First-principles data

Calculations on the (11-20) surface of PdAuAl4 (R-3m) (8.5 Å film) with LDA yield an electronic density of states near the Fermi level (within about 0.2 eV) of 0.421 states/eV per atom.